DFT results

rutile GeO₂ (space group P4₂/mnm, tetragonal), F_O–Si_Ge pair, charge +1, C2v symmetry, atom: the defect's Si, with 5 O and 1 F as neighbours by DFT (r2SCAN) -> on-site force constant along the stiffest axis (all other atoms fixed) 34.6 eV/Å², on-site force constant along the intermediate principal axis (all other atoms fixed) 25.9 eV/Å², on-site force constant along the softest direction (all other atoms fixed) 25.3 eV/Å²
monoclinic HfO₂ (space group P2₁/c, monoclinic), Ti_Hf–Hᵢ pair, charge 0, C1 symmetry, atom: the defect's H, with 1 O and 1 Ti as neighbours by DFT (r2SCAN) -> on-site force constant along the stiffest axis (all other atoms fixed) 39.0 eV/Å², on-site force constant along the intermediate principal axis (all other atoms fixed) 3.11 eV/Å², on-site force constant along the softest direction (all other atoms fixed) 2.56 eV/Å², harmonic zero-point energy difference (H minus D) 88 meV
wurtzite AlN (space group P6₃mc, hexagonal), B_Al–Li_Al pair, charge -1, C1 symmetry, atom: the defect's B, with 4 N as neighbours by DFT (r2SCAN) (remark: further local modes may be missing) -> on-site force constant along the stiffest axis (all other atoms fixed) 19.1 eV/Å², on-site force constant along the intermediate principal axis (all other atoms fixed) 15.9 eV/Å², on-site force constant along the softest direction (all other atoms fixed) 12.0 eV/Å²
cubic O₃Sc₂ (space group Ia3̄, cubic), F_O–N_O pair, charge -1, C1 symmetry, atom: the defect's N, with 4 Sc as neighbours by DFT (r2SCAN) -> on-site force constant along the stiffest axis (all other atoms fixed) 22.0 eV/Å², on-site force constant along the intermediate principal axis (all other atoms fixed) 13.4 eV/Å², on-site force constant along the softest direction (all other atoms fixed) 11.4 eV/Å²
4H-SiC (space group P63mc), Be on Si's site, 4H polytype, charge -1, Cs symmetry, atom: the defect's Be, with 4 C as neighbours by DFT (r2SCAN) -> on-site force constant along the stiffest axis (all other atoms fixed) 12.2 eV/Å², on-site force constant along the intermediate principal axis (all other atoms fixed) 11.7 eV/Å², on-site force constant along the softest direction (all other atoms fixed) 5.61 eV/Å²
c-Si, Bi_Si–S_Si pair, charge 0, Cs but nearly C3v symmetry, atom: the defect's S, with 3 Si as neighbours by DFT (r2SCAN) (remark: a nearby empty level may soften the modes too much) -> on-site force constant along the stiffest axis (all other atoms fixed) 9.21 eV/Å², on-site force constant along the intermediate principal axis (all other atoms fixed) 6.04 eV/Å², on-site force constant along the softest direction (all other atoms fixed) 4.14 eV/Å²
zinc-blende InP (space group F-43m), Mg on In's site next to N on P's site, charge -1, C3v symmetry, atom: the defect's Mg, with 1 N and 3 P as neighbours by DFT (r2SCAN) -> on-site force constant along the stiffest axis (all other atoms fixed) 7.46 eV/Å², on-site force constant along the intermediate principal axis (all other atoms fixed) 5.34 eV/Å², on-site force constant along the softest direction (all other atoms fixed) 5.27 eV/Å²
zinc-blende AsGa, Be_Ga–V_As pair, charge +2, C3v symmetry, atom: the defect's Be, with 3 As as neighbours by DFT (r2SCAN) -> on-site force constant along the stiffest axis (all other atoms fixed) 9.87 eV/Å², on-site force constant along the intermediate principal axis (all other atoms fixed) 9.86 eV/Å², on-site force constant along the softest direction (all other atoms fixed) 3.08 eV/Å²
hexagonal La2O3 (space group P-3m1), interstitial H, charge -1, D3d symmetry, atom: the defect's H, with 6 O and 6 La as neighbours by DFT (r2SCAN) -> on-site force constant along the stiffest axis (all other atoms fixed) 3.48 eV/Å², on-site force constant along the intermediate principal axis (all other atoms fixed) 3.43 eV/Å², on-site force constant along the softest direction (all other atoms fixed) 1.75 eV/Å², harmonic zero-point energy difference (H minus D) 47 meV
zircon-type O₄SiZr, F_O–P_Si pair, charge 0, Cs symmetry, atom: the defect's F, with 2 Zr and 2 O as neighbours by DFT (r2SCAN) -> on-site force constant along the stiffest axis (all other atoms fixed) 14.9 eV/Å², on-site force constant along the intermediate principal axis (all other atoms fixed) 8.55 eV/Å², on-site force constant along the softest direction (all other atoms fixed) 2.49 eV/Å²
diamond-cubic Ge (space group Fd3̄m, cubic), N_Ge–Fᵢ pair, at the measured lattice, charge 0, C1 but nearly Cs symmetry, atom: the defect's N, with 3 Ge as neighbours by DFT (r2SCAN) (remark: the structure may be metastable in r2SCAN) -> on-site force constant along the stiffest axis (all other atoms fixed) 16.0 eV/Å², on-site force constant along the intermediate principal axis (all other atoms fixed) 14.5 eV/Å², on-site force constant along the softest direction (all other atoms fixed) 5.94 eV/Å²
sapphire (Al₂O₃), C_Al–Ga_Al pair, charge +3, C1 symmetry, atom: the defect's C, with 3 O as neighbours by DFT (r2SCAN) -> on-site force constant along the stiffest axis (all other atoms fixed) 68.0 eV/Å², on-site force constant along the intermediate principal axis (all other atoms fixed) 64.9 eV/Å², on-site force constant along the softest direction (all other atoms fixed) 23.8 eV/Å²